Calculated properties

gaseous [Mo(OEt)5]2 | PBE0-D3(BJ) (remark: a ground state's spin is unsure) | min. d(Mo-O) (central atom–ligand) 1.872 angstrom | max. Mo-O bond length (central atom to ligand) 2.125 angstrom | IAO net atomic charge on the central molybdenum atom 1.75 e | QTAIM atomic charge q(Mo) at the central atom 2.66 e | M···M distance (M = central atom) 3.317 angstrom
gaseous MoO2Cl2(OMe2) | PBE0-D3(BJ) | min. d(Mo-O) (central atom–ligand) 1.661 angstrom | max. Mo-O bond length (central atom to ligand) 2.488 angstrom | Mo-Cl bond distance, center to ligand 2.277 angstrom | IAO net atomic charge on the central molybdenum atom 1.58 e | QTAIM atomic charge q(Mo) at the central atom 2.52 e
gaseous Mo(OH)5 | PBE0-D3(BJ) | min. d(Mo-O) (central atom–ligand) 1.844 angstrom | max. Mo-O bond length (central atom to ligand) 1.900 angstrom | IAO net atomic charge on the central molybdenum atom 1.84 e | QTAIM atomic charge q(Mo) at the central atom 2.62 e
gaseous MoO2Cl(OMe), name: chloro(methoxo)dioxomolybdenum | ωB97X-D3(BJ) | shortest distance from the central molybdenum atom to a ligand oxygen atom 1.667 angstrom | maximum Mo–O distance (central atom to ligand) 1.839 angstrom | molybdenum–chlorine distance 2.262 angstrom | smallest Cl–Mo–O bond angle 109 ° | largest ∠Cl–Mo–O 110 ° | smallest ∠(O–Mo–O) 109 °
gaseous MoO(OMe)2, name: dimethoxooxomolybdenum | ωB97X-D3(BJ) (remark: a ground state's spin is unsure) | shortest distance from the central molybdenum atom to a ligand oxygen atom 1.661 angstrom | maximum Mo–O distance (central atom to ligand) 1.826 angstrom | smallest ∠(O–Mo–O) 116 ° | widest angle at molybdenum between two Mo–O bonds 128 °
gaseous MoO2(Me-amd)2⁻, doublet, rearranged, anion of: bis(N,N'-dimethylacetamidinato)dioxomolybdenum | ωB97X-D3(BJ) | shortest Mo–O distance 1.714 angstrom | shortest Mo–N distance 2.112 angstrom
gaseous MoO2Cl2(SMe2)⁺, doublet, rearranged, cation of: dichloro(dimethyl sulfide)dioxomolybdenum | ωB97X-D3(BJ) | shortest Mo–O distance 1.632 angstrom | shortest Mo–Cl distance 2.214 angstrom | molybdenum–sulfur distance 3.195 angstrom
gaseous MoO(OH)4 | PBE0-D3(BJ) | min. d(Mo-O) (central atom–ligand) 1.656 angstrom | max. Mo-O bond length (central atom to ligand) 1.934 angstrom | IAO net atomic charge on the central molybdenum atom 1.94 e | QTAIM atomic charge q(Mo) at the central atom 2.85 e